When an O–Si defect pair (OAs–SiGa) in GaAs (gallium monoarsenide) (charge 0, atom: Ga with 1 O at 1.97 Å and 3 As at 2.43 to 2.58 Å, 2.0 Å from the defect) is calculated with r2SCAN ΔSCF (remark: such values missed their lab check, which had only other elements; one k-point can split like atoms by about 0.3 eV), the initial-state part of the Ga 2p shift (relative to the perfect crystal) is 0.18 eV and the final-state (screening) part of the Ga 2p shift (relative to the perfect crystal) is 0.21 eV.